1. Zr₂Sn (space group Cmmm): SevenNet-0 (machine-learned potential) Voigt–Reuss–Hill shear modulus 21.03 GPa, polycrystalline Young's modulus (Hill) 58.99 GPa, νH 0.403, longitudinal sound speed in the polycrystalline material 4.188 km s⁻¹, shear sound speed (polycrystalline) 1.690 km s⁻¹, ΘD (elastic) 201.4 K
2. Ru₂O₂IBr₃ (space group P1), lattice parameters set to Nb₂O₂IBr₃ values: LDA DOS near EF (about ±0.2 eV) 0.481 states/eV per atom
3. CsRb₃Pd₂H₈ (space group P4̄): PBEsol bulk modulus K 14 GPa
4. Pt₂Fe₅Pd (space group I4/mmm): r²SCAN ρ 11.93 g/cm^3, mean nearest-neighbour (NN) spacing 2.662 Å, length of lattice vector a 5.390 Å, length of lattice vector c 7.433 Å, average nearest-neighbor distance around Pd (CN = 12) 2.673 Å, average nearest-neighbor distance around Fe (CN = 12) 2.673 Å
5. InGa3P2Bi2 (space group Pm): r²SCAN enthalpy of formation -0.12 eV per atom
6. ScTiFe₃Re (space group R3m): MACE-MPA-0 (machine-learned potential) (remark: not the ground state) shear sound speed (polycrystalline) 2.739 km s⁻¹, ΘD (elastic) 375.6 K
7. CdIn2SnN4 (space group I-42m): LDA average volume per atom 15.0 Å³ per atom
8. Na₂Al₂STeSe₂ (space group C2): r²SCAN computed electronic band gap 3.28 eV
9. Mg2SCl2 (space group P-3m1): PBEsol+D3(BJ) computed electronic band gap 4.06 eV
10. Ba₂Zn₃CdO₆ (space group C2): MACE-MPA-0 (machine-learned potential) bulk modulus K 86 GPa
11. Cs₃TlF₄ (space group R3m), under biaxial strain of +2% in the (0001) plane, other dimensions fixed: RS-DDH computed electronic band gap 6.97 eV
12. CsGeBr₃ (space group Pnma): HSE06 ρ 4.155 g/cm^3, mean nearest-neighbour (NN) spacing 2.904 Å, length of lattice vector a 9.919 Å, lattice constant b 4.302 Å, length of lattice vector c 16.68 Å, mean distance between the germanium site and the 6 closest atoms 2.895 Å
13. Sr5SSe4 (space group I4/mmm), at 4 GPa: AK13 computed electronic band gap 3.70 eV
14. ZrFe4Pd (space group F-43m): PBEsol bulk modulus K 179 GPa
15. HgZnO2 (space group C222): HISS computed electronic band gap 0.99 eV
16. ZrPdCu4 (space group F-43m): PET-OMat-S (machine-learned potential) Voigt–Reuss–Hill shear modulus 52.68 GPa, polycrystalline Young's modulus (Hill) 140.3 GPa, elastic modulus C11 210.2 GPa, elastic modulus C12 103.2 GPa, elastic modulus C44 52.13 GPa, νH 0.332
17. CsAgC₂ (space group P4/mmm): B3LYP+SOC average volume per atom 32.6 Å³ per atom
18. ZrMoZn₆ (space group P4/mmm): HSE06 minimum optical phonon frequency ω_min at the Γ point (imaginary modes negative) -38.56 1/cm
19. Mg3CdS4 (space group P-43m), -0.75% uniaxial strain along [001]: LDA E_strain 0.122 meV per atom, σ_uniaxial (tensile > 0) -0.228 GPa
20. Ca4YScS6 (space group C2/m), on the lattice of Ca4YScSe6: WC DOS near EF (about ±0.4 eV) 0.423 states/eV per atom
21. Mg₅ZnO₆ (space group P4/mmm), external pressure of 3 GPa: rigid-ion Morse (force field) average volume per atom 9.3 Å³ per atom
22. V₂Nb₂MoWP₆ (space group R3): MACE-MPA-0 (machine-learned potential) ΘD (elastic) 588.9 K
23. GeSb2Se4 (space group R-3m), at 1.5 GPa: LDA (remark: doubtful: the k-points may have missed a band edge, or a crossing of bands) computed electronic band gap 0.29 eV
24. InAlGa₂Sb₄ (space group I4̄): HSE06 (remark: doubtful: it includes the strain energy of another functional's geometry) mixing energy relative to InAl₃Sb₄ and InGa₃Sb₄ in the I4̄2m structure 0.725 meV per atom